Calculated properties

- non-crystalline Ta₂O₅ with 4.7 surface OH groups per square nanometer, reaction O-H* + MoO2Cl2 → O-MoOCl2(OH)* at a full inhibitor layer of trimethoxy(propyl)silane (bound by Si(nPr)(OMe)3 + H* → SiC5H13O2* + CH4O; 1.6 per nm²), cell footprint 1.27 nm²: ωB97M-V//r2SCAN+rVV10 (remark: not checked against measurements; one patch of a glass that a learned potential made; the slab has a lower form) apparent activation energy relative to the separated reactants 0.44 eV, reaction barrier from the adsorbed state 1.38 eV, inhibitor-induced shift in transition-state energy (inhibited minus uninhibited surface, each at its best site) 1.80 eV, reaction energy with the products still adsorbed, referenced to the separated reactants -0.89 eV
- atomic Cl adsorbed on chlorinated monoclinic HfO2(-111), with 2.3 terminal Cl and 6.9 bridging Cl per nm², coverage 0.76 per nm²: r2SCAN+rVV10 q_ads (Bader, net) -0.24 e, vacuum energy level shift on adsorption 0.36 eV, adsorbate spin magnetic moment from Hirshfeld partitioning (absolute value) 0.69 μB
- sapphire (Al₂O₃), complex formed by a F-for-O substitution and a vacant Al site, charge 0, spin 1, about C1 symmetry, nucleus: F with 3 Al at 1.85 to 2.06 Å, part of the defect, 3.1 Å from the atom with the most spin: HSE06 (remark: in a test radical the isotropic part was over 25% off the all-electron value) ¹⁹F isotropic hyperfine interaction A_iso -0.17 MHz, anisotropic ¹⁹F hyperfine constant b (A∥ = a + 2b) 3.08 MHz
- isolated C⁰–Co⁰ atom pair, lowest potential curve found, separated-atom asymptote set to zero: scalar-relativistic LDA (remark: not checked against measurements) V(r = 0.8 Å) 44.51 eV, V(r = 0.9 Å) 21.56 eV, V(r = 1 Å) 8.857 eV, V(r = 1.1 Å) 1.515 eV, V(r = 1.2 Å) -2.744 eV, V(r = 1.3 Å) -5.073 eV
- perovskite-phase SrTiO₃ with 1 scandium substituted for titanium and 1 hydrogen interstitial for every 4 formula units, minimum-energy configuration among those sampled, fully optimized, P1 symmetry, a ≤ b ≤ c in pseudocubic notation: LDA (remark: not checked against measurements; the cell is polar, so this may be a frozen ferroelectric's response; omits the quantum motion that keeps real SrTiO3 non-polar; includes local shifts around the defects) polarization P from ionic displacements and formal charges 11.1 μC cm⁻²
- amorphous indium gallium zinc oxide with an atomic ratio of In:Ga:Zn = 5:1:6, O atom (bonded to 1 In and 3 Zn; 3.88 Å from the defect) at an O vacancy (charge +2; the missing O was bonded to 2 In and 2 Zn; nearest metals In at 2.2 Å, Zn at 2.2 Å, Zn at 2.2 Å, In at 2.3 Å and Zn at 3.6 Å): LAK on r2SCAN geometries (remark: such values missed their lab check; a learned potential made the glass; includes a lasting rearrangement of the glass) ¹⁷O quadrupolar coupling constant C_Q 1.41 MHz
- TaN (space group #189), H in an interstitial position, lowest-energy site, H coordinated by 4 Ta and 6 N, relative to gas-phase H₂: r2SCAN+rVV10 on rescaled r2SCAN geometries (remark: not checked against measurements) energy of solution ΔE_sol (ZPE not included) 0.84 eV, ΔE_sol (with r2SCAN ZPE correction) 0.95 eV
- In₃AlAs₄ (space group #215), Si-for-As substitution, ordered alloy: HSE06 (remark: not converged with the cell's size; spin-orbit coupling matters here, and is left out; not checked against measurements) acceptor ionization energy (0/-) 0.05 eV, (0/-) thermodynamic transition level below the conduction band edge 0.98 eV
- isolated Mg⁰–Ga⁰ atom pair, unrestricted formalism, lowest electronic state obtained: scalar-relativistic r2SCAN ⟨S^2⟩ at 0.5 Å separation 0.76, ⟨S^2⟩ at 0.6 Å separation 0.76, ⟨S^2⟩ at 0.7 Å separation 1.19, ⟨S^2⟩ at 0.8 Å separation 3.75, ⟨S^2⟩ at 0.9 Å separation 3.75, ⟨S^2⟩ at 1 Å separation 3.75
- amorphous Si₃N₄ with surface densities of 4.3 NH₂ and 4.3 NH per nm², reaction [C2H3O2]* + Ru(PhEt)(Et-chd) → [C2H3O2]Ru(PhEt)* + Et-chd (Ru(PhEt)(Et-chd) = (1-ethyl-1,4-cyclohexadiene)(ethylbenzene)ruthenium) at a full inhibitor layer of acetic acid (bound by AcOH + NH2* → C2H3O2* + NH3; 4.3 per nm²), 1.16 nm² slab cell, gas phase at 10 Pa: transition-state theory on optB88-vdW//r2SCAN+rVV10 (remark: not checked against measurements; crowded by its periodic images; from a constrained structure, not a true saddle; its edge-sharing tetrahedra may be unusually reactive; one patch of a glass that a learned potential made; the products lie above the transition state; the slab has a lower form; with estimated vibrations) log10 of net reaction events per site per second at 150 °C, disregarding competing reactions -15.9, log10 of net reaction events per site per second at 250 °C, disregarding competing reactions -12.6, log10 of net reaction events per site per second at 350 °C, disregarding competing reactions -10.5
- a regular Si-Si bond near the interface of SiO2 on Si0.5Ge0.5(001) strained to Si, 1.6 Å into the Si0.5Ge0.5 from interface 1, total charge 0, reaction: Si-Si + HF → Si-F + H-Si: HSE06 (remark: one path at one site in one model; not checked against measurements) activation energy of the forward reaction 2.06 eV
- a shorted capacitor of polar (Pca21) HfO2 (111) between Al(111) electrodes, 6 cation planes thick, fcc Al strained to fit the film, abrupt single-domain model, polarization counted from cubic fluorite: TASK on r2SCAN+rVV10 geometries (remark: the same calculation in HSE06 missed its lab check) electron injection barrier at the electrode from which the polarization points away 1.68 eV, electron SBH at the interface on the head side of the polarization vector 1.90 eV, p-type SBH (polarization away from the interface) 4.15 eV, hole Schottky barrier height with polarization pointing toward the interface 3.93 eV
- bare (101̄0) face of hexagonal wurtzite ZnO, top Zn atom (originally bonded to 3 O) carrying 2 Cl (the surface has 2 H on its O atoms), simulation cell with a 1.34 nm² cross-section parallel to the surface: r2SCAN+rVV10 Zn Bader charge 1.30 e, Q_Bader(ligands, total) -1.27 e, Zn atom outward displacement 0.56 Å, length of the shortest bond between Zn and a surface atom 1.98 Å, number of bonds still linking the Zn atom to the surface 3
- the gas-phase reaction Al(CH3CH(CH2)CH3)2(Me-amd) → Al(CH3CH(CH2)CH2)(Me-amd) + CH3CH(CH3)CH3, Me-amd: N,N'-dimethylacetamidinate: rev-vdW-DF2//PBE0-D3(BJ) (remark: the same calculation in ωB97M-V missed its lab check on main-group barriers) ΔH‡ at 298 K for one step 217.6 kJ mol⁻¹
- model SiOCH: methylated a-SiO₂, 2.8 Si-CH₃ nm⁻², 1.4 OH nm⁻², reaction O-H* + Mo(PhEt)2 → O-Mo(PhEt)(PhEt·H)* (Mo(PhEt)2 = bis(ethylbenzene)molybdenum), 1.45 nm² slab cell, gas phase at 10 Pa: transition-state theory on ωB97M-V//r2SCAN+rVV10 (remark: r2SCAN+rVV10 missed its lab check on sticking probabilities; a lower path may exist; one patch of a glass that a learned potential made; the saddle may be that of another motion; the slab may have a lower form) Arrhenius activation energy Ea with the adsorbed state as initial state, T = 250 °C 1.69 eV, log10 of the rate constant from the adsorbed state in s⁻¹ at 250 °C -3.4, log10 of the rate constant of the reverse reaction in s⁻¹ at 250 °C 1.7, log10 of the forward turnover frequency in s⁻¹ at 250 °C, neglecting the reverse reaction -9.3
- bare Mo(110) versus hydroxylated monoclinic ZrO2(-111), with 4.5 bridging OH per nm², initial uptake of MoO2Cl2 after the inhibitor acetylacetone (enol) (100 Pa; a full layer wherever it stays), precursor at 10 Pa: transition-state theory on optB88-vdW//r2SCAN+rVV10 (no better than guessing on published processes) (remark: r2SCAN+rVV10 missed its lab check on sticking probabilities; first steps on ideal surfaces, not a film's selectivity; the limits are for a further step that takes 1 s or no time; this approach missed its lab check on selectivity; uptake on Mo(110) is rough; uptake on ZrO2 may be too low) lower bound on log10(r_uptake on Mo(110) / r_uptake on ZrO₂) at 550 °C -0.8, upper bound of log_10(r_Mo(110)/r_ZrO₂), r = uptake rate, at 550 °C 2.4
- the reaction AlH(CH3)2* + TiBr4* → AlH(CH3)2Br* + TiBr3* on Al-terminated Al3Ti(110): harmonic transition-state theory on optB88-vdW//rev-vdW-DF2 (remark: the same calculation in rev-vdW-DF2 missed its lab check on barriers; the program warned about an electronic state) log10 of the forward rate constant in s⁻¹ at 200 °C, per site at unit coverages 10.4, log10 of the forward rate constant in s⁻¹ at 300 °C, per site at unit coverages 10.9, log10 of the forward rate constant in s⁻¹ at 400 °C, per site at unit coverages 11.2, log10 of the backward rate constant in site⁻¹ s⁻¹ at 300 °C and unit coverages 11.5
- bare ruthenium(0001), reaction Ru(tmm)(CO)3 → Ru(tmm)(CO)2* + CO* (Ru(tmm)(CO)3 = tricarbonyl(trimethylenemethane)ruthenium) at a full inhibitor layer of butanal (bound by butanal → C4H7O* + ½ H2; 3.8 per nm²), less one molecule per cell,, 1.57 nm² slab cell, gas phase at 10 Pa: transition-state theory on optB88-vdW//r2SCAN+rVV10 (remark: not checked against measurements; from a constrained structure, not a true saddle; the inhibitors move aside, over an unknown barrier; the top may be a constrained point on the way into the layer; with estimated vibrations) log10 of the rate constant from the adsorbed state in s⁻¹ at 250 °C 8.0
- bare molybdenum(110), reaction [C4H9S]* + SiH3(NiPr2) → NiPr2* + [C4H9S]SiH3 (SiH3(NiPr2) = (diisopropylamino)silane) at a full inhibitor layer of butanethiol (bound by BuSH → C4H9S* + ½ H2; 5.9 per nm²), 1.54 nm² slab cell, gas phase at 10 Pa: transition-state theory on optB88-vdW//r2SCAN+rVV10 (remark: not checked against measurements; from a constrained structure, not a true saddle; with estimated vibrations) log10 of the rate constant from the adsorbed state in s⁻¹ at 250 °C -64.6
- non-crystalline TiO₂ with 4.1 surface OH groups per square nanometer, (benzene)(1,3-cyclohexadiene)ruthenium adsorbed, 1.46 nm² slab cell, gas phase at 10 Pa: transition-state theory on optB88-vdW//r2SCAN+rVV10 (remark: not checked against measurements; one patch of a glass that a learned potential made) log10 of the equilibrium site occupancy (fraction of sites) by the intact molecule at 250 °C, neglecting reactions -2.6
- bare Ge(100), with buckled dimers (p(2×2)), N atom (in N2, which has no bond to the surface; bonded to N; one of 2 alike) of reacted N2O (split into N2 (with no bond to the surface) and O (on Ge)), coverage 0.78 per nm²: HSE06 ΔSCF on r2SCAN+rVV10 geometries (remark: other products may be lower; less sure, as electrons probably drifted into a level that the hole pulls down; a charge-transfer final state, so the main line may lie higher) binding energy Eb of the nitrogen 1s level with respect to the vacuum level of the surface without adsorbates (calibrated to one measured line) 406.04 eV
- one Cl atom replacing one O atom in a-InGaZnO₄ cooled at a rate of 3 K ps⁻¹, O site with O–Ga bonds of 1.89, 1.89 and 1.92 Å before defect formation, εF at the CBM, μ = ½E(Cl₂) and ½E(O₂): r²SCAN (remark: a learned potential made the glass; not checked against measurements; one site in one model; includes a lasting rearrangement of the glass) formation energy in charge state +1 1.30 eV, formation energy in charge state -1 3.15 eV
- bare Al(111) slab, recoil ejection of Al from the surface, one recoil event of 4.55 eV, momentum normal to the surface and toward the vacuum, outermost Al held to the surface by 9 Al–Al bonds, 0.83 nm² cell at 0 K: r2SCAN molecular dynamics vertical rise Δz of Al at 9.26 fs 0.52 Å, vertical rise Δz of Al at 19.23 fs 1.06 Å, vertical rise Δz of Al at 28.04 fs 1.51 Å, vertical rise Δz of Al at 39.44 fs 2.04 Å, vertical rise Δz of Al at 52.13 fs 2.58 Å, vertical rise Δz of Al at 64.18 fs 3.02 Å
- an O vacancy with added 2 H near the interface of amorphous Al2O3 on amorphous InGaZn4O7, 1.9 Å into the amorphous Al2O3 from interface 1: HISS (remark: one site in one model; shallow levels aren't counted; the passivant doesn't stay bonded at the defect; its depth differs with its charge) energetically favored charge state with the Fermi level at the top of the valence band of amorphous InGaZn₄O₇ 4 e, q at EF = E_CBM of amorphous InGaZn₄O₇ 2 e